crystal & system & method & remark & ΔE_rxn (separated reactants → adsorbed products) [eV] \\
\hline
amorphous HfO2 with 6.7 OH per nm² & reaction [C5H9O2]* + HfCl4 → Cl* + [C5H9O2]HfCl3* at a full inhibitor layer of pivalic acid (bound by tBuCOOH + OH* → C5H9O2* + H2O; 3.3 per nm²), 1.19 nm² cell & optB88-vdW//r²SCAN+rVV10 & not checked against measurements; one patch of a glass that a learned potential made & -1.32 \\